Crystal & Space group & Method & Average volume per atom [Å³ per atom] \\
\hline
Pd$_2$NiGa & P4/mmm & PET-OMat-S (machine-learned potential) & 13.9 \\